First-principles data

Crystal  System  Functional  Remark  Bader charge of O (ground state) [e]  Bader charge of O (with the core hole, counting its charge) [e]
amorphous HfO$_2$ surface with F at an areal density of 6.7 atoms/nm²  surface O atom (bonded to 3 Hf, and to Ti of the adsorbate; 3.2 Å below the adsorbate-free surface's top heavy atom) beside intact adsorbed TiCl4, coverage 0.84 per nm²  r2SCAN on r2SCAN+rVV10 geometries  one small patch, and a learned potential made the glass; the surface is metastable, as it has a lower form; a bond of the surface opens  -1.34  -0.84